Simulation summary

We ran DD-PBE0 on interstitial H in amorphous In-Zn oxide (In:Zn = 1:2) (mean over samples) (remark: a learned potential made the glass; the activation energy is too high, to judge by measurements) and found that its long-range migration barrier from the lowest-energy site, charge state +1 is 1.35 eV.

When H_i defect in amorphous In-Zn oxide, cation ratio In:Zn = 2:1 (independent structural model 7 with 168 atoms) is calculated with DD-PBE0 (remark: a learned potential made the glass; the activation energy is too high, to judge by measurements), the long-range migration barrier from the lowest-energy site, charge state +1 is 1.40 eV.

When V_O in amorphous In-Ga-Zn-O (In:Ga:Zn = 3:2:1 at. ratio) (independent structural model 3 with 174 atoms) is calculated with DD-PBE0 (remark: a learned potential made the glass; not checked against measurements; corrected for the glass's own relaxation), the long-range migration barrier from the lowest-energy site, charge state +2 is 1.22 eV.

When interstitial H in amorphous In-Ga-Zn oxide (In:Ga:Zn = 2:1:3) (162-atom sample no. 3) is calculated with HISS (remark: a learned potential made the glass; the activation energy is too high, to judge by measurements), the long-range migration barrier from the lowest-energy site, charge state +1 is 1.53 eV.

When a-In-Ga-Zn-O (In:Ga:Zn = 5:1:3) containing an H_i defect (independent structural model 6 with 168 atoms) is calculated with HISS (remark: a learned potential made the glass; the activation energy is too high, to judge by measurements), the long-range migration barrier from the lowest-energy site, charge state +1 is 1.68 eV.

When H_i defect in amorphous In-Ga oxide, cation ratio In:Ga = 1:2 (independent structural model 3 with 180 atoms) is calculated with HSE06 (relaxed in HSE06) (remark: a learned potential made the glass; the activation energy is too high, to judge by measurements), the long-range migration barrier from the lowest-energy site, charge state +1 is 1.16 eV.

When V_O in a-In₂O₃ (independent structural model 6 with 180 atoms) is calculated with HISS (remark: a learned potential made the glass; not checked against measurements; corrected for the glass's own relaxation), the long-range migration barrier from the lowest-energy site, charge state +2 is 1.22 eV.

When V_O in amorphous In-Ga-Zn-O (In:Ga:Zn = 10:1:1 at. ratio) (independent structural model 7 with 177 atoms) is calculated with hybrid DFT (HSE06) (remark: a learned potential made the glass; not checked against measurements; the highest saddle's energy is only estimated; corrected for the glass's own relaxation), the long-range migration barrier from the lowest-energy site, charge state +2 is 1.16 eV.

When an O vacancy in amorphous In-Ga-Zn oxide (In:Ga:Zn = 2:3:1) (mean over samples) is calculated with HSE06 (relaxed in HSE06) (remark: a learned potential made the glass; not checked against measurements), the long-range migration barrier from the lowest-energy site, charge state +2 is 1.56 eV.

We ran DFT (r2SCAN) on V_O in amorphous In-Ga-Zn-O (In:Ga:Zn = 1:1:4 at. ratio) (independent structural model 1 with 156 atoms) (remark: a learned potential made the glass; not checked against measurements) and found that its long-range migration barrier from the lowest-energy site, charge state +2 is 1.55 eV.

We ran DD-PBE0 on a-In-Ga-Zn-O (In:Ga:Zn = 1:1:2) containing an H_i defect (independent structural model 5 with 162 atoms) (remark: a learned potential made the glass; the activation energy is too high, to judge by measurements) and found that its long-range migration barrier from the lowest-energy site, charge state +1 is 1.28 eV.

When an O vacancy in amorphous Ga2O3 (180-atom sample no. 5) is calculated with HISS (remark: a learned potential made the glass; not checked against measurements), the long-range migration barrier from the lowest-energy site, charge state +2 is 2.55 eV.

We ran hybrid DFT (HSE06) on V_O in amorphous In-Ga-Zn-O (In:Ga:Zn = 4:1:1 at. ratio) (independent structural model 4 with 174 atoms) (remark: a learned potential made the glass; not checked against measurements; corrected for the glass's own relaxation) and found that its long-range migration barrier from the lowest-energy site, charge state +2 is 1.59 eV.

We ran DFT (r2SCAN) on interstitial H in amorphous Ga-Zn oxide (Ga:Zn = 1:5) (150-atom sample no. 6) (remark: a learned potential made the glass; the activation energy is too high, to judge by measurements) and found that its long-range migration barrier from the lowest-energy site, charge state +1 is 1.32 eV.

When a-In-Ga-Zn-O (In:Ga:Zn = 1:4:1) containing an H_i defect (independent structural model 2 with 174 atoms) is calculated with DD-PBE0 (remark: a learned potential made the glass; the activation energy is too high, to judge by measurements), the long-range migration barrier from the lowest-energy site, charge state +1 is 1.47 eV.

When an O vacancy in amorphous In-Zn oxide (In:Zn = 5:1) (mean over samples) is calculated with HSE06 (relaxed in HSE06) (remark: a learned potential made the glass; not checked against measurements), the long-range migration barrier from the lowest-energy site, charge state +2 is 1.18 eV.

When interstitial hydrogen in amorphous InGaZnO₄ (independent structural model 2 with 168 atoms) is calculated with DD-PBE0 (remark: a learned potential made the glass; the activation energy is too high, to judge by measurements), the long-range migration barrier from the lowest-energy site, charge state +1 is 1.18 eV.

We ran DD-PBE0 on V_O defect in amorphous Ga-Zn oxide, Ga/Zn = 1/2 (mean of the samples) (remark: a learned potential made the glass; not checked against measurements) and found that its long-range migration barrier from the lowest-energy site, charge state +2 is 1.58 eV.

When V_O defect in amorphous Ga-Zn oxide, Ga/Zn = 2/1 (independent structural model 2 with 168 atoms) is calculated with DD-PBE0 (remark: a learned potential made the glass; not checked against measurements), the long-range migration barrier from the lowest-energy site, charge state +2 is 1.83 eV.

When interstitial H in amorphous In-Ga-Zn oxide (In:Ga:Zn = 3:1:1) (168-atom sample no. 7) is calculated with HISS (remark: a learned potential made the glass; the activation energy is too high, to judge by measurements), the long-range migration barrier from the lowest-energy site, charge state +1 is 1.30 eV.

We ran DD-PBE0 on interstitial H in amorphous In-Sn oxide (In:Sn = 9:1) (153-atom sample no. 5) (remark: a learned potential made the glass; the activation energy is too high, to judge by measurements) and found that its long-range migration barrier from the lowest-energy site, charge state +1 is 1.08 eV.

When a-In-Ga-Zn-O (In:Ga:Zn = 1:2:1) containing an H_i defect (independent structural model 3 with 171 atoms) is calculated with hybrid DFT (HSE06) (remark: a learned potential made the glass; the activation energy is too high, to judge by measurements), the long-range migration barrier from the lowest-energy site, charge state +1 is 1.41 eV.

We ran DFT (r2SCAN) on an O vacancy in amorphous In-Zn oxide (In:Zn = 1:3) (153-atom sample no. 6) (remark: a learned potential made the glass; not checked against measurements; corrected for the glass's own relaxation) and found that its long-range migration barrier from the lowest-energy site, charge state +2 is 1.52 eV.

We ran hybrid DFT (HSE06) on H_i defect in amorphous In-Zn oxide, cation ratio In:Zn = 1:1 (independent structural model 2 with 162 atoms) (remark: a learned potential made the glass; the activation energy is too high, to judge by measurements) and found that its long-range migration barrier from the lowest-energy site, charge state +1 is 1.22 eV.